Computed values

With r2SCANh, we obtain for H4Mg2Os [Cmcm, No. 63] a volume of 10.1 A^3/atom. Calculations on PaSe3Tl [Pm-3m, No. 221] with r2SCAN+rVV10 yield a volume of 32.3 A^3/atom. Calculations on CaLiN [P4/nmm, No. 129] with r²SCAN yield a mass density of 2.84 g cm⁻³ and a cohesive energy per atom of 3.52 eV/atom. With r²SCAN, we obtain for Fe5O9Tl3 [P-1, No. 2] a mass density of 7.12 g cm⁻³ and a cohesive energy per atom of 4.59 eV/atom.